Simulation summary

| Crystal | Space group | System | Theory | Result |
|---|---|---|---|---|
| BaSn$_{2}$ | P-3m1 | - | HSE | min. optical phonon freq. at Γ (imag. as negative) 85.22 1/cm |
| GaIr$_{2}$Zr | P4/mmm | - | GGA-PBEsol | min. optical phonon freq. at Γ (imag. as negative) 98.79 1/cm; phonon-induced electrical resistivity parallel to the basal plane at 300 K 22.43 μΩ-cm; 300 K lattice-scattering resistivity along c 5.549 μΩ-cm; λ 0.220; electron mean free path at 300 K 15.06 nm |
| Be$_{5}$Pt | F-43m | - | GGA-PBEsol | min. optical phonon freq. at Γ (imag. as negative) 281.8 1/cm; direction-averaged lattice contribution to the thermal conductivity at 300 K 18.78 W/m-K; average lattice thermal conductivity of the isotopically pure crystal at 300 K 18.98 W/m-K |
| Sn2Ge7Si3 | P3m1 | - | GGA-PBEsol | min. optical phonon freq. at Γ (imag. as negative) 35.34 1/cm |
| Ru3LiSi2 | P4/mmm | - | GGA-PBEsol | min. optical phonon freq. at Γ (imag. as negative) 69.63 1/cm |
| B1 CdS | - | +4.5% uniaxial strain along [001], other dimensions held | GGA-PBEsol | min. optical phonon freq. at Γ (imag. as negative) -25.32 1/cm |
| GeIn$_{2}$MgN$_{4}$ | I-42m | -0.5% biaxial strain in the (100) plane | HSE | min. optical phonon freq. at Γ (imag. as negative) 146.3 1/cm |
| CuGa$_{2}$LiSe$_{4}$ | I-42m | -0.5% uniaxial strain along [100] | HSE | min. optical phonon freq. at Γ (imag. as negative) 71.92 1/cm |
| AgEuSn$_{3}$ | I4mm | - | PET-OMat-S (machine-learned potential) | min. optical phonon freq. at Γ (imag. as negative) 22.81 1/cm |
| AgO$_{2}$Y | C2/m | - | r²SCAN | min. optical phonon freq. at Γ (imag. as negative) 88.86 1/cm; mean high-frequency relative permittivity 4.600; directionally averaged long-wavelength refractive index 2.145 |
| Cd3Hg2S4Te | Imm2 | - | GGA-PBEsol | min. optical phonon freq. at Γ (imag. as negative) 17.77 1/cm |
| AgGeP | R3m | - | HSE | min. optical phonon freq. at Γ (imag. as negative) 69.33 1/cm |